{"compound": "Ti-Ru compound Ti3Ru", "space_group": "No. 225", "method": "r2SCAN-L", "computed band-gap energy [eV]": 0.00}